* HfAl5 in Cmmm, #65: WC+SOC D(E) averaged from about 0.2 eV below to about 0.2 eV above EF 0.530 states/eV per atom
* 2H-NbSe2, +4.5% biaxial strain in the (0001) plane: rVV10 D(E) averaged from about 0.2 eV below to about 0.2 eV above EF 1.140 states/eV per atom, strain energy 45.75 meV/atom, mean biaxial stress (tension positive) 6.500 GPa
* ZrNi2Al in P63/mmc: LDA D(E) averaged from about 0.2 eV below to about 0.2 eV above EF 0.700 states/eV per atom
* TaW4 in I4/m, #87: optB88-vdW D(E) averaged from about 0.2 eV below to about 0.2 eV above EF 0.385 states/eV per atom
* Ta3Nb in Fm-3m: HSEsol D(E) averaged from about 0.2 eV below to about 0.2 eV above EF 1.148 states/eV per atom, mean Fermi speed 6.601 10⁵ m/s
* Mo2GaC in P-6m2, #187: TPSS D(E) averaged from about 0.2 eV below to about 0.2 eV above EF 0.577 states/eV per atom, mean Fermi speed 3.679 10⁵ m/s, energy relative to the R3m phase 50.01 meV/atom
* SrMgAg5 in I-4m2, #119, +0.75% uniaxial strain along [001]: r2SCAN D(E) averaged from about 0.2 eV below to about 0.2 eV above EF 0.370 states/eV per atom, strain energy 0.322 meV/atom, uniaxial stress σ (positive in tension) 0.655 GPa
* Ni3In in Pm-3m, #221, -1.2% uniaxial strain along [001]: PBEsol D(E) averaged from about 0.2 eV below to about 0.2 eV above EF 1.037 states/eV per atom, mean Fermi speed 2.305 10⁵ m/s, spin polarization near the Fermi level -45.88 %, highest spin magnetic moment among all atomic sites 0.255 μ_B, strain energy 0.658 meV/atom, uniaxial stress σ (positive in tension) -1.304 GPa
* V2AlO in P6_3/mmc, #194: WC D(E) averaged from about 0.2 eV below to about 0.2 eV above EF 0.749 states/eV per atom
* TaB2 in Pmmn, #59: r²SCAN+SOC D(E) averaged from about 0.2 eV below to about 0.2 eV above EF 0.442 states/eV per atom
* LaNiAl4Ge2 in R-3m, #166, -2% biaxial strain in the (0001) plane: HSE06 D(E) averaged from about 0.2 eV below to about 0.2 eV above EF 0.169 states/eV per atom, strain energy 10.53 meV/atom, mean biaxial stress (tension positive) -4.426 GPa
* BaPd in R-3m, #166: r2SCAN (remark: doubtful) D(E) averaged from about 0.2 eV below to about 0.2 eV above EF 0.587 states/eV per atom, mean Fermi speed 2.558 10⁵ m/s, Drude ħω_p (rms average over x, y and z) 1.995 eV, unscreened plasma frequency along c 2.173 eV
* half-Heusler LiAlGe: AM05 D(E) averaged from about 0.2 eV below to about 0.2 eV above EF 0.030 states/eV per atom
* Ti3S2Se4 in P3m1, #156, +1% biaxial strain in the (0001) plane, other dimensions held: r2SCAN D(E) averaged from about 0.2 eV below to about 0.2 eV above EF 0.187 states/eV per atom
* ZrVW in Imma, #74: r2SCAN D(E) averaged from about 0.2 eV below to about 0.2 eV above EF 1.185 states/eV per atom, Drude ħω_p (rms average over x, y and z) 3.957 eV, direction-averaged ρλ 10.45 10⁻¹⁶ Ω m²
* Pt3TeS3Se2 in Cm, #8: rVV10 D(E) averaged from about 0.2 eV below to about 0.2 eV above EF 0.207 states/eV per atom, G_Hill 33.32 GPa, E_VRH 83.20 GPa, isotropic Poisson ratio (VRH) 0.248
* Ba2Ag3In in Cm, #8: PBEsol D(E) averaged from about 0.2 eV below to about 0.2 eV above EF 0.601 states/eV per atom, G_Hill 14.40 GPa, E_VRH 38.57 GPa, Drude ħω_p (rms average over x, y and z) 2.647 eV, direction-averaged ρλ 30.87 10⁻¹⁶ Ω m², isotropic Poisson ratio (VRH) 0.339
* Sc3HfZn4 in P4/mmm, #123: r2SCAN D(E) averaged from about 0.2 eV below to about 0.2 eV above EF 0.752 states/eV per atom
* Ba2Al7Ge in P-4m2, #115: r²SCAN+SOC D(E) averaged from about 0.2 eV below to about 0.2 eV above EF 0.203 states/eV per atom
* Ba3In2Zn in P4/mmm, #123: r²SCAN+D4 (remark: doubtful) D(E) averaged from about 0.2 eV below to about 0.2 eV above EF 0.823 states/eV per atom
* GeTi2SiSb2 in P-4m2, #115: r²SCAN+D3(BJ) D(E) averaged from about 0.2 eV below to about 0.2 eV above EF 0.420 states/eV per atom
* Mo2SiGe3 in C2, #5: WC D(E) averaged from about 0.2 eV below to about 0.2 eV above EF 0.228 states/eV per atom
* ZrVP in P-62m: HSE06 D(E) averaged from about 0.2 eV below to about 0.2 eV above EF 0.176 states/eV per atom, spin polarization near the Fermi level -48.19 %, highest spin magnetic moment among all atomic sites 1.669 μ_B
* Nb6InSn in Pm-3, +2% uniaxial strain along [001], other dimensions held: HSE06 D(E) averaged from about 0.2 eV below to about 0.2 eV above EF 1.075 states/eV per atom
* InB3P2Sb2 in P-4m2, #115: PBEsol D(E) averaged from about 0.2 eV below to about 0.2 eV above EF 0.069 states/eV per atom, G_Hill 65.69 GPa, E_VRH 161.9 GPa, second-order elastic constant C11 184.7 GPa, second-order elastic constant C12 44.04 GPa, second-order elastic constant C13 65.47 GPa
* hexagonal YSi2, -0.8% uniaxial strain along [0001]: MN12-SX D(E) averaged from about 0.2 eV below to about 0.2 eV above EF 0.565 states/eV per atom, mean Fermi speed 7.128 10⁵ m/s
* InGaSbP in P4/nmm, #129, on the lattice of InGaSbAs: HISS (remark: doubtful) D(E) averaged from about 0.2 eV below to about 0.2 eV above EF 0.319 states/eV per atom
* ScHfZnIn in P4mm: LDA D(E) averaged from about 0.2 eV below to about 0.2 eV above EF 0.756 states/eV per atom, mean Fermi speed 2.445 10⁵ m/s
* Sc6O in P-31m, #162: SCAN+rVV10 D(E) averaged from about 0.2 eV below to about 0.2 eV above EF 1.433 states/eV per atom
* Rh2Cu3 in R-3m, #166, +1.5% biaxial strain in the (0001) plane, other dimensions held: SG4 D(E) averaged from about 0.2 eV below to about 0.2 eV above EF 0.896 states/eV per atom, strain energy 8.220 meV/atom, mean biaxial stress (tension positive) 6.976 GPa
* MgPtGa3 in I4mm: PBEsol D(E) averaged from about 0.2 eV below to about 0.2 eV above EF 0.334 states/eV per atom, Drude ħω_p (rms average over x, y and z) 6.329 eV, ab-plane unscreened plasma frequency 7.029 eV, unscreened plasma frequency along c 4.622 eV, direction-averaged ρλ 11.54 10⁻¹⁶ Ω m², basal-plane ρλ 9.588 10⁻¹⁶ Ω m²
* Na3ZnF6 in R3, #146, on the lattice of Na3HgF6: BEEF-vdW (remark: doubtful: the average over energy may be far from the value at the Fermi level itself, and can even change the other way) D(E) averaged from about 0.2 eV below to about 0.2 eV above EF 1.545 states/eV per atom